When Ba2BiI (space group R-3m) is calculated with PBEsol, the bulk modulus is 22 GPa.

We ran PBEsol on orthorhombic CoPtMn intermetallic (space group Imm2) (remark: doubtful) and found that its bulk modulus is 188 GPa.

We ran HSE06 on rhombohedral sodium lithium tin bromide NaLiSn2Br6 (space group R3) and found that its bulk modulus is 8 GPa.

We ran HISS+SOC on monoclinic Al2Ga2GeSb2Te (space group C2) and found that its bulk modulus is 58 GPa.

We ran PET-OMat-S (machine-learned potential) on tetragonal Hf2CuIn intermetallic (space group P4/mmm) and found that its bulk modulus is 109 GPa.

When tetragonal titanium tantalum carbide Ti4TaC4 (space group I4/m) is calculated with MACE-MPA-0 (machine-learned potential), the bulk modulus is 251 GPa.

When NiZrF6 (space group R-3) is calculated with PBEsol, the bulk modulus is 8 GPa.

We ran PBEsol on trigonal tantalum vanadium carbide Ta2VC3 (space group P-3m1) and found that its bulk modulus is 331 GPa.

We ran PBEsol on rhombohedral CdZn4SeTe4 (space group R3m) and found that its bulk modulus is 50 GPa.

When trigonal zinc lead selenide ZnPb2Se3 (space group P-3m1) is calculated with vdW-DF-C09, the bulk modulus is 61 GPa.

We ran PBEsol on tetragonal cadmium mercury zinc telluride CdHgZn2Te4 (space group P-42m) and found that its bulk modulus is 46 GPa.

When orthorhombic indium gallium arsenide In5GaAs6 (space group C222) is calculated with PET-MAD-S 1.6 (machine-learned potential), the bulk modulus is 56 GPa.

When monoclinic Mg6NbV2Pb3 intermetallic (space group C2/m) is calculated with MACE-MPA-0 (machine-learned potential), the bulk modulus is 55 GPa.

When Mg2GaSn (space group I4/mmm) is calculated with PET-MAD-S 1.6 (machine-learned potential), the bulk modulus is 48 GPa.

When orthorhombic Sr2Ga2Al intermetallic (space group Immm) is calculated with MACE-MPA-0 (machine-learned potential) (remark: doubtful: it relaxed to a cell whose proportions differ from the given one's by over 8%), the bulk modulus is 33 GPa.

When monoclinic InGaSeS (space group Pm) is calculated with HISS, the bulk modulus is 14 GPa.

We ran PBEsol on orthorhombic NaMgLa2 intermetallic (space group Pmm2) and found that its bulk modulus is 21 GPa.

We ran HSE06 on orthorhombic CuAl5 intermetallic (space group Pmmm) and found that its bulk modulus is 90 GPa.

We ran PBEsol on tetragonal strontium lanthanum ruthenium germanide SrLaRu2Ge2 (space group P4mm) and found that its bulk modulus is 61 GPa.

When tetragonal AuPd2In intermetallic (space group P4/mmm) is calculated with PBEsol, the bulk modulus is 168 GPa.

When HfMo5Ge2 (space group P-4m2) is calculated with PBEsol, the bulk modulus is 230 GPa.

We ran PBEsol on monoclinic MgZn3Se3Te (space group Cm) and found that its bulk modulus is 55 GPa.

We ran LDA on inverse Heusler Ti2CoSi and found that its bulk modulus is 178 GPa.

We ran MACE-MPA-0 (machine-learned potential) on MgLaAl2 (space group P4/mmm) and found that its bulk modulus is 55 GPa.